According to PBE+D4, cubic CuLi2As (space group Fm-3m) has a lowest q = 0 optical phonon frequency ν_opt (minus sign if imaginary) of 76.04 cm^-1.
According to PET-MAD-S 1.6 (machine-learned potential), orthorhombic GeBi2SeTe3 (space group Imm2) has a lowest q = 0 optical phonon frequency ν_opt (minus sign if imaginary) of -104.8 cm^-1.